Calculations on the SrZn3Ga(112) surface in I-4m2, #119 with r²SCAN yield a surface energy γ of 0.81 J m⁻².

With r²SCAN, we obtain for the (10-12) surface of YFe3 in P63/mmc a work function of 3.30 eV.

With r2SCAN+rVV10, we obtain for the NiAs-type PtBi(21-30) surface a surface energy γ of 0.95 J m⁻².

With rev-vdW-DF2, we obtain for ordered ZrW0.125Mo1.875O8 in Cm, #8 an average volume per atom of 15.8 Å^3/atom.

Calculations on BiIr2O6 in P-31m with r²SCAN yield a modulus of elasticity in shear of 59 GPa and a Young's modulus E of 156 GPa.

With r²SCAN, we obtain for Y2PtZn in P2_1/m, #11 a modulus of elasticity in shear of 24 GPa and a Young's modulus E of 65 GPa.

Calculations on ordered Mg0.2Hg0.8Se in I-4, #82 with r2SCAN+rVV10 yield a computed band gap Eg of 0.10 eV.

With the RPA on parting layers (on PBEsol's orbitals, with r2SCAN+D4's spacing and relaxation), we obtain for alpha-TiNBr in Pmmn, #59 a RPA interlayer binding energy of 13.5 meV Å⁻².